First-principles data

When interstitial H in amorphous InGaZnO4 (cooled at 270 K/ps) (32 sampled sites that can trap electrons, Fermi level at the conduction band minimum) is calculated with DD-PBE0 (remark: a learned potential made the glass), the proportion of sites with a stable charge of -1 is 22 %.